Calculated properties

ferroelectric o-phase (Pca21) HfO2 (001) layer between two grounded Cu (111) contacts, single-domain slab with 8 cation planes, fcc copper strained to fit it, atomically abrupt interfaces, polarization measured from the cubic fluorite structure by PBEsol on r2SCAN+rVV10 geometries (remark: the same calculation in r2SCAN+rVV10 missed its lab check; the electrode is strained by up to 5.3%; includes any change in the interface's bonding) → change in the electron barrier on polarization switching (pointing away from the electrode minus toward it) -0.57 eV
a shorted capacitor of wurtzite ZnO (0001) between Mo(110) electrodes, 8 cation planes thick, bcc Mo strained to fit the film, single domain by RPBE on r2SCAN+rVV10 geometries (remark: the same calculation in r2SCAN+rVV10 missed its lab check; an interface reacted; carriers spilled into the film in r2SCAN+rVV10, so barriers and fields reflect a pinned band edge, not the interface; includes any change in the interface's bonding) → change in the electron barrier on polarization switching (pointing away from the electrode minus toward it) -0.06 eV
CoSi2/Zn0.67Mg0.33O/CoSi2 stack in short circuit ((0001)-oriented wurtzite film, Si-terminated (111) electrodes), 8 cation planes thick, ordered alloy with zigzag chains of the rarer cation, fluorite-type CoSi2 strained to fit the film, single domain by PBEsol with a finer k-mesh on r2SCAN+rVV10 geometries (remark: the same calculation in r2SCAN+rVV10 missed its lab check; an electrode reconstructed; an interface reacted; a band edge is near the Fermi level in r2SCAN+rVV10, so carriers may spill into the film; includes any change in the interface's bonding) → change in the electron barrier on polarization switching (pointing away from the electrode minus toward it) -0.31 eV
a shorted capacitor of wurtzite Al0.67Sc0.33N (0001) between Mo(110) electrodes, 8 cation planes thick, ordered alloy with zigzag chains of the rarer cation, bcc Mo strained to fit the film, abrupt single-domain model, with 1/3 H added for each outermost cation at its top interface, at the bottom electrode by RPBE on r2SCAN+rVV10 geometries (remark: the same calculation in r2SCAN+rVV10 missed its lab check; includes any change in the interface's bonding) → change in the electron barrier on polarization switching (pointing away from the electrode minus toward it) -0.31 eV
ferroelectric o-phase (Pca21) HfO2 (111) layer between two grounded Ru (0001) contacts, 6 cation planes thick, hcp Ru strained to fit the film, abrupt single-domain model, polarization counted from cubic fluorite, with 1/2 H added for each outermost cation at its top interface, at the top electrode by LDA on r2SCAN+rVV10 geometries (remark: the same calculation in r2SCAN+rVV10 missed its lab check; includes any change in the interface's bonding) → change in the electron barrier on polarization switching (pointing away from the electrode minus toward it) 0.03 eV
a shorted capacitor of polar (Pca21) Hf0.5Zr0.5O2 (001) between Ti-ended TiN(111) electrodes, 8 cation planes thick, ordered alloy, rock-salt TiN strained to fit the film, abrupt single-domain model, polarization counted from cubic fluorite, with Sc in place of all the outermost cations and 1/2 O removed for each outermost cation at its top interface, at the top electrode by PBEsol with a finer k-mesh on r2SCAN+rVV10 geometries (remark: the same calculation in r2SCAN+rVV10 missed its lab check; a band edge may be pinned at the Fermi level; electrons in the film probably pin an interface's barrier; includes any change in the interface's bonding) → change in the electron barrier on polarization switching (pointing away from the electrode minus toward it) 1.45 eV
a shorted capacitor of wurtzite AlN (0001) between Ni(001) electrodes, 8 cation planes thick, fcc Ni strained to fit the film, abrupt single-domain model by PBEsol on r2SCAN+rVV10 geometries (remark: the same calculation in r2SCAN+rVV10 missed its lab check; the electrode is strained by up to 5.8%; includes any change in the interface's bonding) → change in the electron barrier on polarization switching (pointing away from the electrode minus toward it) -0.11 eV
a shorted capacitor of polar (Pca21) ZrO2 (001) between Ti-ended TiC(111) electrodes, 8 cation planes thick, rock-salt TiC strained to fit the film, abrupt single-domain model, polarization counted from cubic fluorite by TASK on r2SCAN+rVV10 geometries (remark: the same calculation in r2SCAN+rVV10 missed its lab check; includes any change in the interface's bonding) → change in the electron barrier on polarization switching (pointing away from the electrode minus toward it) 0.16 eV
shorted capacitor of wurtzite AlN (0001) on Pt(111) and under Ti-ended TiN(111), 8 cation planes thick, fcc Pt and rock-salt TiN strained to fit the film, abrupt single-domain model, at the bottom electrode by PBEsol on r2SCAN+rVV10 geometries (remark: the same calculation in r2SCAN+rVV10 missed its lab check; an electrode reconstructed; includes any change in the interface's bonding) → change in the electron barrier on polarization switching (pointing away from the electrode minus toward it) -0.03 eV
polar Pca2_1 Hf0.5Zr0.5O2(001) slab between two RuAl(110) electrodes held at the same potential, 8 cation planes thick, ordered alloy, CsCl-type RuAl strained to fit the film, abrupt single-domain model, polarization counted from cubic fluorite, with 1/2 F added for each outermost cation at its top interface, at the bottom electrode by PBEsol on r2SCAN+rVV10 geometries (remark: the same calculation in r2SCAN+rVV10 missed its lab check; includes any change in the interface's bonding) → change in the electron barrier on polarization switching (pointing away from the electrode minus toward it) -0.02 eV
a shorted capacitor of polar (Pca21) HfO2 (001) between Ti-ended TiN(111) electrodes, 10 cation planes thick, rock-salt TiN strained to fit the film, abrupt single-domain model, polarization counted from cubic fluorite by RPBE on r2SCAN+rVV10 geometries (remark: the same calculation in r2SCAN+rVV10 missed its lab check; includes any change in the interface's bonding) → change in the electron barrier on polarization switching (pointing away from the electrode minus toward it) -0.09 eV
a shorted capacitor of wurtzite Al0.67Sc0.33N (0001) on Pt(111) and under Hf-ended HfN(111), 8 cation planes thick, ordered alloy with zigzag chains of the rarer cation, fcc Pt and rock-salt HfN strained to fit the film, abrupt single-domain model, at the bottom electrode by LDA on r2SCAN+rVV10 geometries (remark: the same calculation in r2SCAN+rVV10 missed its lab check; a band edge may be pinned at the Fermi level; includes any change in the interface's bonding) → change in the electron barrier on polarization switching (pointing away from the electrode minus toward it) -0.55 eV
ferroelectric o-phase (Pca21) Hf0.5Zr0.5O2 (001) layer between two grounded Ta (110) contacts, single-domain cation-ordered film of 8 cation layers, sharp interfaces, bcc Ta electrodes strained to the film lattice, P relative to cubic fluorite by PBEsol with a finer k-mesh on r2SCAN+rVV10 geometries (remark: the same calculation in r2SCAN+rVV10 missed its lab check; includes any change in the interface's bonding) → change in the electron barrier on polarization switching (pointing away from the electrode minus toward it) -0.53 eV
ferroelectric o-phase (Pca21) Hf0.5Zr0.5O2 (001) layer between two grounded Ru (0001) contacts, cation-ordered monodomain film of 8 cation layers, hcp Ru electrodes strained to the film lattice, sharp interfaces, P relative to cubic fluorite by RPBE on r2SCAN+rVV10 geometries (remark: the same calculation in r2SCAN+rVV10 missed its lab check; the electrode is strained by up to 5.9%; includes any change in the interface's bonding) → change in the electron barrier on polarization switching (pointing away from the electrode minus toward it) -0.46 eV
ferroelectric o-phase (Pca21) Hf0.5Zr0.5O2 (001) layer between two grounded O-terminated IrO2 (100) contacts, 8 cation planes thick, ordered alloy, rutile IrO2 strained to fit the film, abrupt single-domain model, polarization counted from cubic fluorite, with 1 O added for each outermost cation at its top interface, at the bottom electrode by RPBE on r2SCAN+rVV10 geometries (remark: the same calculation in r2SCAN+rVV10 missed its lab check; carriers spilled into the film in r2SCAN+rVV10, so barriers and fields reflect a pinned band edge, not the interface; includes any change in the interface's bonding) → change in the electron barrier on polarization switching (pointing away from the electrode minus toward it) 1.77 eV
a shorted capacitor of wurtzite Al0.86B0.14N (0001) between N-ended TaN(111) electrodes, 8 cation planes thick, ordered alloy with zigzag chains of the rarer cation, rock-salt TaN strained to fit the film, single domain by PBEsol on r2SCAN+rVV10 geometries (remark: the same calculation in r2SCAN+rVV10 missed its lab check; an electrode reconstructed; an interface reacted; includes any change in the interface's bonding) → change in the electron barrier on polarization switching (pointing away from the electrode minus toward it) -0.60 eV